Calculated properties

As measured, BP (zincblende, F-43m) at ambient pressure has an electron mass of 0.67 m_e (300 K). According to GGA-PBE, c-boron monophosphide (external pressure of 6 GPa) has a m_e* of 0.31 m_0.
At the PBEsol+D3+SOC level, antifluorite Rb2Se (space group Fm-3m) (at 0.5 GPa) shows a m_e* of 0.31 m_0.
According to WC, alpha-N2SZr2 (+2% equibiaxial strain in (0001)) has a m_e* of 0.45 m_0.
At the GFN1-xTB (tight binding) level, TiSi3C4 (space group P-4m2) (remark: doubtful) shows a m_e* of 5.30 m_0.
According to r²SCAN, AlBP2 (space group P-4m2) (at 20 GPa) has a m_e* of 0.43 m_0.
According to GGA-PBEsol, ordered Cs0.25Li0.75F (space group Pm-3m) has a m_e* of 0.62 m_0.
According to GFN1-xTB (tight binding), B2NP (space group I-42d) (biaxially strained by +1.5% in the (110) plane, cell otherwise fixed) has a m_e* of 0.71 m_0.
According to SCAN, BeK4Sb2 (space group R-3m) has a m_e* of 0.27 m_0.
According to LDA, Sc2AlN3 (space group I4/mmm) (+4.5% uniaxial strain along [001]) (remark: doubtful: the gap is so narrow that the bands may be inverted) has a m_e* of 0.17 m_0.
According to GGA-PBE, ordered Sc0.5In0.5N (space group P-4m2) (+0.5% equibiaxial strain in (001)) has a m_e* of 0.26 m_0.
At the GGA-PBE level, rock-salt barium monosulfide (space group Fm-3m) (-2% equibiaxial strain in (001)) (remark: doubtful) shows a m_e* of 0.43 m_0.
As measured, unstrained AlAs (zincblende, F-43m) has an electron mass of 0.35 m_e (300 K). According to GGA-PBEsol, zinc-blende AlAs (space group F-43m) (+1% biaxial strain in the (111) plane) has a m_e* of 0.32 m_0.